First-principles data

formula; space group; case; theory; remark; E_surf [J/m²]
Cd2Hg2SeTe3; P3m1, trigonal; (11-20) surface plane, 11.3 Å film; AM05; doubtful: it includes the strain energy of another functional's geometry; 0.15
Li9Bi2Sb; Immm; (001) surface, 21.0 Å film; PET-MAD-S 1.6 (machine-learned potential); -; 0.60